We ran r2SCAN+rVV10 on the band of the symmetric Zn-F stretch of F bonded to two Zn (mixed with the skeletal bend at Zn bonded to two F and two O; 4 modes per cell) on fluorinated wurtzite ZnO(10-10), with 11.9 F per nm² (1.3 nm² cell) (remark: not checked against measurements) and found that its infrared intensity (per cell, field normal to the surface) is 190 km/mol.

When the elementary step *MoO((CH3)3CN) → *MoO + *(CH3)3CN on the (110) surface of molybdenum is calculated with r2SCAN+rVV10//rev-vdW-DF2 (remark: the same calculation in rev-vdW-DF2 missed its lab check; a ligand is bound by another atom than usual; no saddle, and the path may rise further), the energy of the proposed path's top above the adsorbed reactant is 0.42 eV.

We ran HISS on a near-interface Si dangling bond with three N back-bonds at Si3N4 on both polar faces of Al0.25Ga0.75N (1.0 Å into the amorphous Si3N4 from interface 2, the N face, (000-1), of Al0.25Ga0.75N against Si3N4, total charge 0, reaction: Si• + H2O → Si-OH + H) (remark: one path at one site in one model; the released atom ends up bonded, not free; not checked against measurements) and found that its forward barrier is 1.32 eV, its reverse barrier is 0.93 eV and its reaction energy (final less initial state) is 0.39 eV.

We ran HISS on a regular O atom near the interface of amorphous Al2O3 on ZnO(11-20) (1.3 Å into the amorphous Al2O3 from interface 2, total charge +1, reaction: O-H → H on another O, sought towards the channel's middle) (remark: one path at one site in one model; the reactants have a lower arrangement; not checked against measurements) and found that its forward barrier is 0.08 eV and its reaction energy (final less initial state) is -0.48 eV.

When hydrogen-occupied oxygen vacancy (one H) in a-In-Ga-Zn-O, metal atomic ratio In:Ga:Zn = 5:1:6 (Fermi level at the conduction band minimum, against ½O2 and ½H2) is calculated with DD-PBE0 (remark: a learned potential made the glass; not checked against measurements; some of its traps are shallow in r2SCAN, and may ionise in a larger cell), the standard deviation over sites of the formation energy (charge -1) is 0.67 eV.

When a Zn atom (neighbours O at 1.96, 1.99 and 2.05 Å; H at 1.65 Å; nearest metal Zn at 3.02 Å; 1.65 Å from the defect) at an O vacancy holding one H (charge 0; as H on metal; the missing O was bonded to 2 In and 2 Zn; nearest metals Zn at 2.0 Å, In at 2.1 Å, In at 2.4 Å, Zn at 3.0 Å and Zn at 3.1 Å) in amorphous In-Zn oxide (In:Zn = 1:3) is calculated with r2SCAN meta-GGA (remark: a learned potential made the glass; this form is never the stable one in HSE06), the net s spin on the atom (in its PAW sphere) is 0.012 electrons, the net p spin on the atom (in its PAW sphere) is 0.016 electrons and the net d spin on the atom (in its PAW sphere) is 0.007 electrons.

When the aqueous oxidation of the Si-Si bond of SiH2(OH)-SiH2CH3 (a cluster model of carbon-doped silicon) by HO2⁻ (3 further explicit waters, etchant at 1 mol/L, multistep oxidation) is calculated with LC-ωPBE-D3(BJ)/SMD//B3LYP-D4 (remark: this method missed its lab check), the Gibbs energy of the reactant complex relative to the separated reactants (25 °C) is -7.6 kJ/mol, the Gibbs energy of the first transition state relative to the separated reactants (Si-O forms, 25 °C) is 27.6 kJ/mol, the Gibbs energy of the intermediate relative to the separated reactants (adduct, 25 °C) is 7.1 kJ/mol, the Gibbs energy of the second transition state relative to the separated reactants (Si-O forms, Si-Si breaks, O-O breaks and H transfer, 25 °C) is 51.9 kJ/mol and the Gibbs energy of the product complex relative to the separated reactants (25 °C) is -547.4 kJ/mol.

We ran r2SCAN+SOC on NaAuSn in Pnma, orthorhombic (r2SCAN structure, axes b < a < c) and found that its ballistic conductance per area (across the (001) plane) is 0.286 ×10¹⁵ S/m², its ballistic conductance per area (across the (100) plane) is 0.212 ×10¹⁵ S/m², its ballistic conductance per area (across the (010) plane) is 0.345 ×10¹⁵ S/m², its ballistic conductance per area (across the (110) plane) is 0.315 ×10¹⁵ S/m², its ballistic conductance per area (across the (101) plane) is 0.265 ×10¹⁵ S/m² and its ballistic conductance per area (across the (011) plane) is 0.337 ×10¹⁵ S/m².

When interstitial Mo in alpha-quartz GeO2 in P3121 is calculated with G₀W₀@r2SCAN + r2SCAN relaxation energies (remark: a lower state may be missing; less sure for a partly filled d or f shell; an unsure finite-size correction; the carriers may be the host's own; a charge may not be stable; the host's gap may be too narrow; not converged with the cell's size; not checked against measurements), the transition level above valence band (+6/+5) is 0.84 eV.

When TaF5 adsorbed on α-cristobalite SiO2(101) with 4.9 single silanols per nm² (coverage 0.61 per nm², intact) is calculated with r2SCAN+rVV10, the net Bader charge on the adsorbate is -0.08 e and the vacuum level shift on adsorption is 0.29 eV.

When [ScCl2(H2O)5]⁺ dissolved in water (pentagonal bipyramidal, singlet) is calculated with B3LYP-D4/C-PCM with 12 explicit outer waters, the mean bond length from Sc to Cl is 2.588 Å, the mean bond length from Sc to water is 2.202 Å, the number of hydrogen bonds donated to the outer waters is 9 and the number of hydrogen bonds accepted from the outer waters is 4.

We ran r2SCAN meta-GGA on La on Au's site at the top of the slip by 1/6[11-2] on (111) in Au in Fm-3m (remark: not checked against measurements) and found that its segregation energy (on the site nearest the fault plane, negative if bound) is -0.256 eV and its change in the fault energy per 1% of sites (estimated for a dilute random solution) is -7.0 mJ/m².